| compound | symmetry | case | theory | remark | result |
|---|---|---|---|---|---|
| BiInO$_{3}$ | Pmc2$_{1}$ | - | DFT (LDA) | doubtful: it includes the strain energy of another functional's geometry | formation energy -1.66 eV/atom |
| RbScSe$_{2}$ | R$\bar{3}$m | - | DFT-HSE06 | - | calculated band gap 2.36 eV |
| ZnZrIrNi | F$\bar{4}$3m | - | rSCAN | - | calculated band gap 0.00 eV |
| Y4FeRuNi2 | I4/mmm, No. 139 | biaxial ε∥ = -2.25%, (110) plane | DFT-r2SCAN | - | lattice constant a 4.770 Å; lattice constant c 13.01 Å; density 7.072 g/cm³; mean distance to the nearest neighbour 2.880 Å; shortest distance from Fe to its first shell of neighbours 2.880 Å; longest distance from Fe to its first shell of neighbours 2.880 Å |
| TiCrNiAl | F-43m | - | DFT-HSE06 | doubtful: it includes the strain energy of another functional's geometry | formation energy -0.36 eV/atom |
| Mg$_{4}$Sc$_{4}$CoNi | Cmmm | - | DFT (LDA) | doubtful: it includes the strain energy of another functional's geometry | energy of mixing from Mg2Sc2Co and Mg2Sc2Ni in the I4/mmm structure 3.411 meV/atom |
| orthorhombic MgSiN$_{2}$ | Pna2$_{1}$ | -1.2% uniaxial strain along [100] | DFT-r2SCAN | - | energy relative to the unstrained cell 1.231 meV/atom; uniaxial stress, positive in tension -3.077 GPa |
| MnCo$_{5}$Ni$_{2}$ | I4/mmm | - | MS-B86bl | - | magnetic moment 1.69 μB/atom |